Compound  Space group  Case  Method  Remark  Result
MoSi2  I4/mmm  Ga interstitial defect  PBEsol on r2SCAN geometries  not checked against measurements; may not be converged with the cell's size; it pushes an atom of Si off its site  solution energy (against bulk Ga) 5.45 eV
zinc-blende InP  F-43m  substitutional Fe on the In site, charge -1, spin 2, about D2d symmetry, nucleus: Fe with 4 P at 2.43 Å, part of the defect and with the most spin  r2SCAN on HSE06 geometries  transition-metal guests' couplings missed their lab check; the orbital term is left out, and may be large  isotropic ⁵⁷Fe hyperfine coupling a -5.55 MHz; axial ⁵⁷Fe hyperfine coupling b (A∥ = a + 2b) 4.57 MHz
t-ZrO2:Eu (P42/nmc) with 6.25% Eu on the cation sublattice and 1.56% charge-compensating V_O on the O sublattice  -  fully relaxed Zr30Eu2O63 supercell, one special quasi-random structure  PBEsol  not checked against measurements; 4f levels left out  calculated band gap (counting any defect levels) 3.96 eV
bare In0.5Ga0.5As(110)  -  surface In atom (bonded to 3 As, and to Br of the adsorbate; 0.3 Å below the adsorbate-free surface's top heavy atom) beside reacted HBr (split into Br (on In) and H (on As)), coverage 0.69 per nm²  HSE06 ΔSCF on r2SCAN+rVV10 geometries  its lab check passed, but had no case like this; the alloy is an ordered stand-in; its calibration, in a metal, may not carry over; other products may be lower  core-level In 3d5/2 binding energy (from the vacuum level of the adsorbate-free surface, calibrated to one measured line) 448.81 eV
ZnTe  F-43m  Nb on Zn's site  DD-RSH-CAM  -  emission width at 300 K (hole capture at charge 0) 0.29 eV
non-crystalline Ga-Zn oxide of metal composition Ga:Zn = 2:1  -  pristine  LAK on r2SCAN geometries  such values missed their lab check; a learned potential made the glass  mean size of the quadrupole coupling C_Q of ⁶⁷Zn (highest of 8 quenched samples) 25.9 MHz; scatter (1σ) of the mean size of the quadrupole coupling C_Q of ⁶⁷Zn (over 8 quenched samples) 2.1 MHz; mean size of the quadrupole coupling C_Q of ⁷¹Ga (mean over 8 quenched samples) 16.0 MHz; mean size of the quadrupole coupling C_Q of ⁷¹Ga (lowest of 8 quenched samples) 15.0 MHz; mean size of the quadrupole coupling C_Q of ⁷¹Ga (highest of 8 quenched samples) 16.8 MHz; scatter (1σ) of the mean size of the quadrupole coupling C_Q of ⁷¹Ga (over 8 quenched samples) 0.8 MHz
aqueous hydrolysis of the Si–N bond in the silicon nitride cluster model Si(OH)3–N(SiH3)2, assisted by acetic acid  -  3 additional explicit water molecules, 1 M etchant, associative mechanism  r2SCAN-D4/SMD//B3LYP-D4  this method missed its lab check; the change with temperature is unreliable; ωB97M-V's Si-N barriers are far below those from measured etch rates  log10 of the Eyring rate per bond in s⁻¹ (80 °C, 1 mol/L of etchant) 0.4
a-InGaZnO (In:Ga:Zn = 2:2:1)  -  O atom (of a hydroxyl; neighbours Ga at 1.87 Å (which has 4 O), Ga at 2.05 Å (5 O); H at 0.997 Å; 1.0 Å from the defect) at interstitial H (charge +1; as a hydroxyl; nearest metals Ga at 2.2 Å, Ga at 2.5 Å, Ga at 2.7 Å, In at 2.8 Å and Ga at 3.3 Å), broadening width 1 eV, energies corrected to reproduce the experimental peak in ZnO  r2SCAN with half a core hole  not checked against measurements; a learned potential made the glass  peak cross-section of the O K-edge absorption (1st of 3 peaks) 1.06 Mb; peak cross-section of the O K-edge absorption (2nd of 3 peaks) 1.09 Mb; peak cross-section of the O K-edge absorption (3rd of 3 peaks) 1.31 Mb
oxygen-vacancy–fluorine complex near the interface of an amorphous Al2O3 film on amorphous SiO2  -  0.5 Å deep in a-Al2O3, measured from interface 2  HISS  one site in one model; includes a wider rearrangement of the stack; a lower structure may be missing; not checked against measurements  binding energy (positive if bound) relative to a free F atom (Fermi level at the VBM of amorphous Al2O3) 2.95 eV; binding energy (positive if bound) relative to a free F atom (Fermi level at mid-gap of amorphous Al2O3) 6.20 eV
amorphous InGaZnO4 with a low mass density of 5.24 g cm⁻³  -  O atom (bonded to 1 Ga and 2 Zn; 3.14 Å from the defect) at an O vacancy (charge +2; the missing O was bonded to 1 In, 1 Ga and 1 Zn; nearest metals Ga at 2.4 Å, In at 2.5 Å, Zn at 2.6 Å, Ga at 2.8 Å and Zn at 3.3 Å)  HSE06 on r2SCAN geometries  such values missed their lab check; a learned potential made the glass  quadrupole coupling C_Q of ¹⁷O 5.11 MHz
planar-constrained hexagonal h-AlN with 8.33% of the cations replaced by Y  -  film constrained in plane to the (0001) net of the wurtzite phase, equibiaxial strain +2%, alloy modeled by one Al44Y4N48 SQS  r2SCAN+rVV10  -  volume per cation site 19.90 Å³; c/a ratio 1.365; mean in-plane stress (positive if tensile) -17.7 GPa
F⁻-assisted Ge–Si bond oxidation by H2O2 in water for the GeH(SiH3)2-SiH3 cluster model of SiGe  -  extra explicit H2O: 3, etchant: 1 M and preassociated, oxidation: multistep  ωB97M-V/C-PCM//B3LYP-D4  this method missed its lab check; ωB97M-V's barriers for Ge and SiGe are far above those from measured etch rates  Gibbs energy barrier at 25 °C (largest rise from the reactants or any minimum reached first) 95.8 kJ/mol; log10 of the Eyring rate per bond in s⁻¹ (25 °C, 1 mol/L of preassociated etchant) -4.0
β-Si3N4(0001) with 6.0 NH2 and 6.0 NH per nm²  -  loss peak (mostly the N-H stretch of hydrogen-bonded NH2 bonded to Hf and Si; the higher in wavenumber of 2 such) in the infrared difference spectrum (after less before, reacting groups only, field normal to the surface, 20 cm-1 line width) of the step N-HfCl2(NH2)* + NH3 → N-HfCl(NH2)2* + HCl (earlier: HfCl4 binds at N-H and loses Cl as HCl, then NH3 replaces the grafted group's Cl with NH2, releasing HCl), 1.5 nm² cell  r2SCAN+rVV10  such values missed their lab check in r2SCAN+rVV10; the product may have lower forms  harmonic wavenumber 3364 cm-1
Cu substituting for W at the coincidence interface of tetragonal WSi2(110) with Si-terminated 3C-SiC(111)  -  one solute atom per 0.71 nm², matched at 4:9 surface cells, rotated by 0.2°, SiC strained by -1.7% and -2.5%  r2SCAN  not checked against measurements; an idealized interface, with no sites tried inside the SiC  free-surface segregation energy from a substitutional site in bulk WSi2 (negative if bound) (solute on the WSi2 fracture surface) -3.18 eV
the reaction MoF5* + H* → MoF4* + HF* on Mo/N-terminated β-Mo2N(001)  -  -  RPBE//rev-vdW-DF2  this method puts whole depositions too far uphill  reaction energy (each species adsorbed separately) 1.07 eV
non-crystalline Ga-Zn oxide of metal composition Ga:Zn = 1:5  -  O atom (neighbours Ga at 1.89 Å (which has 4 O), Zn at 1.91 Å (4 O), Zn at 1.98 Å (4 O), Zn at 2.08 Å (4 O)), pristine, quenched model 2, 1 eV broadening, energies calibrated against the measured ZnO peak  r2SCAN with half a core hole  such values missed their lab check; a learned potential made the glass  onset of the O K-edge absorption (where the cross-section reaches 0.25 Mb) 532.61 eV; centroid of the O K-edge absorption (over 528 to 548 eV) 539.39 eV; peak energy of the O K-edge absorption (1st of 2 peaks) 537.5 eV; peak energy of the O K-edge absorption (2nd of 2 peaks) 545.7 eV
HfSiO4  I41/amd  H-Y pair (H(i)–Y(Hf)), charge 0, atom: Si with 4 O at 1.60 to 1.69 Å, 2.2 Å from the defect  PBEsol ΔSCF on r2SCAN geometries  such values missed their lab check; the frozen core may make Si's shifts 10 to 20% too large  core-level Si 2p binding-energy shift (relative to the perfect crystal) 0.53 eV
α-cristobalite SiO2(101) with 4.9 single silanols per nm²  -  band of the antisymmetric deformation of CH3 bonded to C (mixed with the scissor of CH2 bonded to C and N; 2 modes per cell) at the reacting site before the step O-Hf(NEtMe)(OH)2* + H2O → O-Hf(OH)3* + HNEtMe (earlier: Hf(NEtMe)4 binds at O-H and loses NEtMe as HNEtMe, then H2O replaces the grafted group's NEtMe with OH, releasing HNEtMe (twice)), 1.6 nm² cell  rev-vdW-DF2  such values missed their lab check in r2SCAN+rVV10  harmonic wavenumber (intensity-weighted mean) 1440 cm-1
otherwise hydrogen-covered germanium (001)-(2×1) surface  -  reaction GeH3SiH3(g) → GeH3* + SiH3* (dissociative adsorption) at the two atoms of one dimer (bare Ge and bare Ge), surface supercell of 2.56 nm²  RPBE//r2SCAN+rVV10  not checked against measurements  adsorption energy before reaction (negative if bound) 0.24 eV; reaction energy (from the separated reactants to the product) -1.20 eV
reactant complex of the gas-phase ligand exchange Co(acac)2 + SiH2I2 → Co(acac)I + SiH2IOC(CH3)(CHC(CH3)(O))  -  quartet; acac: acetylacetonate  ωB97X-D3(BJ)  -  entropy at 298 K and 1 bar relative to the separated reactants -164.4 J/(mol K); total Hirshfeld charge on the first reactant's atoms 0.05 e; net spin population on the first reactant's atoms 3.00
bare Rh(111)  -  band of the antisymmetric deformation of CH3 bonded to Al (mixed with the antisymmetric deformation of CH3 bonded to Al and Rh; 3 modes per cell) at the reacting site after the step AlMe3 → AlMe2* + Me*, 1.0 nm² cell  rev-vdW-DF2  such values missed their lab check in r2SCAN+rVV10; the product may have lower forms  harmonic wavenumber (intensity-weighted mean) 1390 cm-1
2H-AlN  -  H-O pair (H(i)–O(N)), total magnetic moment 0 μB for q = +2 and 1 μB for q = +1, metastable configuration at q = +2  HISS  one charge is never the lowest (negative U); the pair isn't bound at some charges; one vibration describes it poorly; such values missed their lab check  Huang Rhys factor (charge +2, from the geometry of charge +1) 21; effective phonon energy (charge +2, along the +2/+1 configuration coordinate) 199 meV; effective phonon energy (charge +1, along the +2/+1 configuration coordinate) 73 meV
dissociation of adsorbed Co(acac)3 into adsorbed Co(acac)2 and adsorbed acac on Co(0001)  -  acac: acetylacetonate  harmonic transition-state theory on rev-vdW-DF2  this method missed its lab check on barriers; close to its periodic image, so may depend on the cell's size; it probably has a faster way to split; no saddle, and the path may rise further  log10 of the forward rate constant in s⁻¹ (200 °C) 9.9; log10 of the forward rate constant in s⁻¹ (300 °C) 10.4; log10 of the forward rate constant in s⁻¹ (400 °C) 10.7; log10 of the backward rate constant in s⁻¹ (300 °C, per site at unit coverages) 6.8; log10 of the reaction probability per collision from the gas (300 °C) 0.0
Li at an Ti site in a-Ti47N33O20  -  avg. over sites  PBEsol on r2SCAN geometries  not checked against measurements; a learned potential made the glass; sites were chosen for an easy hop of the host's atom  binding energy to a neighbouring Ti vacancy (positive if they attract) -0.35 eV; barrier to hop into a neighbouring Ti vacancy 0.12 eV; activation energy of the vacancy hop relative to Ti's own (barrier difference less binding) -0.47 eV
4H-SiC  -  F-S pair (F(i)–S(C)), 4H, q = 0, Cs symmetry  HSE06 at r2SCAN's lattice  -  mean distance from F to 3 Si neighbours (for the defect's F) 1.921 Å
bimolecular gas-phase exchange TaBr5 + SiH(CH3)3 → TaHBr4 + SiBr(CH3)3  -  -  CCSD(T)//ωB97X-D3(BJ)  not checked against measurements  reaction enthalpy at 298 K 4.6 kJ/mol
hydroxylated m-ZrO2(001) with 7.5 bridging OH/nm²  -  band of the bend of OH bonded to two Zr (the 3rd highest in wavenumber of 4 such; one mode per cell) at the reacting site after the step O-H* + HfCl4 → O-HfCl3* + HCl, simulation cell of 1.1 nm²  rev-vdW-DF2  not checked against measurements; the product may have lower forms  infrared intensity (per cell, field normal to the surface) 24 km/mol
Al(CH3)3 adsorbed on Al/Co-terminated CoAl(110) precovered with 6.6 CO per nm²  -  0.91 nm² cell  RPBE//rev-vdW-DF2  the same calculation in rev-vdW-DF2 missed its lab check on clean surfaces; an adsorbed state may be short-lived  adsorption energy (negative if bound) 0.56 eV
wurtzite CdS (P6₃mc) in which 2.78% of the S sites hold Br, a dopant density of 5.5×10²⁰ cm⁻³  -  regular array of uncharged dopant atoms, r2SCAN+rVV10-optimized cell of the undoped host, spin-orbit effects omitted  HSE06 on r2SCAN geometries  this method missed its lab check  calculated change in the band gap (undoped host with as many electrons in jellium) -0.070 eV; rise of the absorption edge (undoped host with as many electrons in jellium) 1.053 eV; optical effective mass (undoped host with as many electrons in jellium) 0.354 m_e; unscreened plasma energy (undoped host with as many electrons in jellium) 1.47 eV
third intermediate in the aqueous cleavage of the Ge-O bond of Ge(OH)F2-OSiH3 (a cluster model of SiGe's oxide) by H2O2 (keeping its O-O bond)  -  3 further explicit waters, etchant at 1 mol/L, associative path; at this point: adduct  ωB97M-V/SMD//B3LYP-D4  -  Ge-O Wiberg bond order (bond to the leaving group) 0.60; intrinsic atomic orbital charge on the central Ge 1.77 e; intrinsic atomic orbital charge on the leaving O -0.99 e
the gas-phase ligand exchange Co(EtCp)2 + AlH3 → CoH(EtCp) + AlH2(EtCp)  -  -  transition-state theory with Eckart tunneling on r2SCAN-D4//ωB97X-D3(BJ)  not checked against measurements; needs a change of spin, so may be far slower; another path, which needs no crossing of spins, may set the rate; overstated, as the saddle lies below the reactants  log10 of the rate constant in cm³ molecule⁻¹ s⁻¹ (100 °C, quartet path, high-pressure limit) -22.0; log10 of the rate constant in cm³ molecule⁻¹ s⁻¹ (200 °C, quartet path, high-pressure limit) -18.5; log10 of the rate constant in cm³ molecule⁻¹ s⁻¹ (300 °C, quartet path, high-pressure limit) -16.3; log10 of the rate constant in cm³ molecule⁻¹ s⁻¹ (400 °C, quartet path, high-pressure limit) -15.3
monoclinic HfO2  P21/c  W-Mg pair (W(Hf)–Mg(Hf)), charge +1, spin 1/2, about C1 symmetry, nucleus: Mg with 7 O at 2.01 to 2.41 Å, part of the defect, 2.16 Å from the atom with the most spin  r2SCAN on HSE06 geometries  this charge is never the stable one  quadrupole coupling eQVzz/h of ²⁵Mg 4.58 MHz; net spin on the atom (in its Voronoi cell) -0.004 electrons